{"formula": "reaction of adsorbed Si2H6 with adsorbed F to give adsorbed SiH3SiH2 and adsorbed HF on Ru(0001) pre-covered with 11.8 F atoms per nm²", "case": "surface cell area 1.02 nm²", "xc": "optB88-vdW//rev-vdW-DF2", "remark": "the same calculation in rev-vdW-DF2 missed its lab check on clean surfaces' barriers; it may split as it lands; only an estimate, as no saddle converged", "activation energy E_a (reference: reactants adsorbed separately) [eV]": 0.85}
{"formula": "the reaction Ir(MeCp)(cod)* + O* → Ir(cyclo[CCH2CH2CHCHCH2CH2CH])(MeCp)* + OH* on Ir(111) precovered with 7.4 O per nm²", "case": "1.61 nm² cell, cod: 1,5-cyclooctadiene", "xc": "optB88-vdW//rev-vdW-DF2", "remark": "the same calculation in rev-vdW-DF2 missed its lab check on clean surfaces' barriers; includes a transfer of charge that depends on the cell, and is probably overstated", "activation energy E_a (reference: reactants adsorbed separately) [eV]": 1.28}
{"formula": "surface reaction CHCHCH(ads) + O(ads) → CHCHC(ads) + OH(ads) on Rh(100)", "xc": "optB88-vdW//rev-vdW-DF2", "remark": "the same calculation in rev-vdW-DF2 missed its lab check", "activation energy E_a (reference: reactants adsorbed separately) [eV]": 0.84}
{"formula": "the reaction BH3* + Cl* → BH2* + HCl* on Mo(321) precovered with 7.2 Cl per nm²", "case": "1.11 nm² cell", "xc": "rev-vdW-DF2", "remark": "this method missed its lab check on clean surfaces' barriers; the layer rearranges into a higher form than its reference, and a lower one may exist", "activation energy E_a (reference: reactants adsorbed separately) [eV]": 2.23, "reverse reaction barrier with respect to separately adsorbed products [eV]": 0.69}